DFT results

Crystal & Symmetry & Method & Formation energy [eV/atom] \\
\hline
V$_{2}$InMnO$_{8}$ & C2/m, #12 & LDA & -2.29 \\